Within rev-vdW-DF2, CH2NC(CH3)NC* + O* → CHNC(CH3)NC* + OH* on Ru(0001) (remark: not checked against measurements) is found to have a ΔE of reaction with adsorbates at infinite separation of 0.37 eV.
The initial uptake of tricarbonyl(trimethylenemethane)ruthenium after the inhibitor (dimethylamino)trimethylsilane (100 Pa; a full layer wherever it stays) on clean Ru(0001) slab versus a β-Si3N4(0001) slab with mixed termination (6.0 OH + 6.0 NH per nm²) (at 10 Pa precursor) was studied in transition-state theory on rev-vdW-DF2//r2SCAN+rVV10 (no better than guessing on published processes) (remark: this method missed its lab check on sticking probabilities; first steps on ideal surfaces, not a film's selectivity; the limits are for a further step that takes 1 s or no time; the slab has a lower form; this approach missed its lab check on selectivity; uptake on Ru(0001) is rough; uptake on hydroxylated Si3N4 is rough), where its lower bound on log₁₀(r_Ru(0001)/r_Si3N4) for hydroxylated Si3N4 at 150 °C equals 11.1, its lower bound on log₁₀(r_Ru(0001)/r_Si3N4) for hydroxylated Si3N4 at 250 °C equals 8.8, its lower bound on log₁₀(r_Ru(0001)/r_Si3N4) for hydroxylated Si3N4 at 350 °C equals 7.2, its upper bound on log10 of the Ru(0001):hydroxylated Si3N4 uptake-rate ratio at 150 °C equals 19.6, its upper bound on log10 of the Ru(0001):hydroxylated Si3N4 uptake-rate ratio at 250 °C equals 15.5 and its upper bound on log10 of the Ru(0001):hydroxylated Si3N4 uptake-rate ratio at 350 °C equals 12.8.
Within HSE06 ΔSCF on r2SCAN+rVV10 geometries, a surface Al atom (bonded to 4 O, and to C of the adsorbate; 1.7 Å below the adsorbate-free surface's top heavy atom) beside intact adsorbed 1,3-dimethylimidazol-2-ylidene on OH-terminated amorphous Al2O3 (7.2 OH nm⁻²) (at a coverage of 0.90/nm²) (remark: one small patch, and a learned potential made the glass; the surface is metastable, as it has a lower form) is found to have a binding energy offset of the aluminum 2p3/2 photoemission peak from the substrate's own peak of 0.41 eV.
Sn on Ti's site in anatase TiO2 in I41/amd was studied in HSE06, where its lowest charge state that is stable equals 0.00 e.
Within harmonic transition-state theory on optB88-vdW//rev-vdW-DF2, the elementary step *SiH3F → *SiH3 + *F on tetragonal-phase MoSi2(110) with mixed Mo/Si termination (remark: the same calculation in rev-vdW-DF2 missed its lab check on barriers; it probably has a faster way to split) is found to have a log10 k_fwd (s⁻¹) at 200 °C of 6.2, a log10 k_fwd (s⁻¹) at 300 °C of 7.4, a log10 k_fwd (s⁻¹) at 400 °C of 8.2, a log10 k_b (s⁻¹ per site, unit coverages) at 300 °C of 10.0 and a log10 of the reaction probability per incident gas molecule at 300 °C of 0.0.
the SiO/Rh(211) adsorption system was studied in detailed balance with unit sticking on r2SCAN+rVV10//rev-vdW-DF2 (remark: the same calculation in rev-vdW-DF2 missed its lab check on binding energies; the slab's lower magnetic state isn't used), where its log10 of the rate constant for desorption in s⁻¹ at 200 °C equals -31.8, its log10 of the rate constant for desorption in s⁻¹ at 300 °C equals -23.4 and its log10 of the rate constant for desorption in s⁻¹ at 400 °C equals -17.5.
Oxygen atoms randomly occupying carbon lattice sites in WC in P-6m2 (concentration 6% on the carbon sublattice, 2.9 per 100 sites overall) was studied in PBEsol, where its DOS at E_F equals 0.090 states/(eV atom).
Within r2SCAN, a Zn atom (bonded to 4 O; 3.55 Å from the defect) at an O vacancy holding two H (charge 0; as two H on metals; the missing O was bonded to 2 Ga and 1 Zn; nearest metals Ga at 1.8 Å, Zn at 1.9 Å, Ga at 2.2 Å, Zn at 3.2 Å and Ga at 3.2 Å) in amorphous Ga-Zn oxide (Ga:Zn = 1:1) (remark: such values missed their lab check; a learned potential made the glass) is found to have a ⁶⁷Zn C_Q of 16.9 MHz and a quadrupole asymmetry parameter η of 0.34.
Within r2SCAN, Sc substituting for Al at the asymmetric 35.4° grain boundary (1 -4 1)/(-11 -4 5) (Σ27) in L12 Al3Sc (lowest arrangement found, 0.94 antisite atoms per nm²) (remark: not checked against measurements) is found to have an avg. segregation energy per anti-site atom (ref. substitutional site in bulk Al3Sc, negative = attractive) of -1.62 eV.
The point defect Fe_{i} in beta-Si3N4 (net magnetization 2 μB (q = -2), 1 μB (q = -3)) was studied in DD-r2SCAN + one-dimensional multiphonon theory with HSE06 coupling (remark: the same atoms are lower as another defect; may be a broken-symmetry spin state; the carrier changes its orbital on the way; from an extrapolated curve; the repulsion is overstated; such values missed their lab check badly, and real capture can be far faster), where its direct NMP electron capture cross section, 300 K, charge state -2 equals 1.7e-20 cm².
Within HSE06 on r2SCAN geometries, an H atom (neighbours Ga at 2.18 Å (which has 4 O); nearest O at 2.46 and 2.51 Å) with the most spin in its sphere at interstitial H (charge 0; as H on metal; nearest metals Ga at 2.2 Å, Ga at 2.9 Å, In at 3.1 Å, Ga at 3.3 Å and Ga at 3.3 Å) in amorphous ternary oxide containing indium and gallium in a mole ratio of 1 to 5 (remark: a learned potential made the glass; the structure isn't a minimum in HSE06; this form is never the stable one in HSE06) is found to have a s-projected atomic spin population (PAW sphere) of 0.357 electrons.
Within ωB97M-V//ωB97X-D3(BJ), the gas-phase dissociative ionization e⁻ + WF2Cl → WF2⁺ + Cl + 2 e⁻ (remark: not checked against measurements) is found to have a 0 K thermochemical limit for the reaction of 12.57 eV.
One N2 molecule in phosphosilicate glass with one P to eight Si (modelled as Si32P4O74) (at one cell's lowest site, centred 3.25 Å from the nearest atom of the undisturbed glass, closest contact N to O 3.13 Å) was studied in r2SCAN on r2SCAN+rVV10 geometries (remark: not checked against measurements; the glass is a bond-switching model), where its solution energy E_sol (gas-phase reference, negative = bound) equals -0.08 eV.
silver cluster containing 3 atoms, supported on tantalum(110) (lowest-energy flat-lying configuration) was studied in r2SCAN+rVV10, where its r_min(Ag-Ag) within the cluster equals 2.91 Å, its shortest distance to a surface Ta atom equals 2.76 Å, its net Bader charge of the cluster equals -1.20 e, its cluster-projected net spin moment, Hirshfeld scheme equals 0.0 Bohr magnetons and its metal–support adhesion energy of the whole cluster, with the free cluster held in its adsorbed shape (positive if bound) equals 8.09 eV.
The H_{i}–Al_{Zr} center in m-ZrO2 (charge 0, C1 symmetry, local vibrational mode: the highest of 2, mainly a stretch of O-H) was studied in RPBE at r2SCAN's lattice, where its harmonic vibrational frequency (72-site supercell, single k-point) equals 3564 cm⁻¹.
Within rev-vdW-DF2//r2SCAN+rVV10, the reaction Cl(g) → Cl(surface) on Cu(111) slab, initially bare, with Cl surface coverage of 18.2 atoms per square nanometre (cell area 0.66 nm²) (remark: r2SCAN+rVV10 missed its lab check; a rebuilt layer, which a real surface needn't reach; r2SCAN+rVV10's magnetism here may be an artefact) is found to have a mean energy of reaction for building up this coverage from zero of -2.72 eV.